Formula; System; Theory; Remark; Result
an O vacancy near the interface of orthorhombic HfO2(100) on amorphous SiO2; 4.5 Å into the orthorhombic HfO2 from interface 2, at a site bonded to 3 Hf; HSE06 hybrid DFT; "one site in one model; a metastable level; this method missed its lab check"; "thermodynamic charge-state transition energy (-1/-2) measured from the valence band top of amorphous SiO2 5.73 eV; (-1/-2) charge transition level below the CBM of amorphous SiO2 1.74 eV"
H in place of one Ni atom 1.4 Å below the Al-terminated NiAl(100) surface; H sits at the side of the vacancy, whose formation is included; BEEF-vdW on rescaled rev-vdW-DF2 geometries; "the same calculation in rev-vdW-DF2 missed its lab check on pure metals; the clean slab may be magnetic; metastable, as the impurity lies lower away from the site"; E_sub(H_Ni), references ½ H2 gas and FM solid Ni 1.58 eV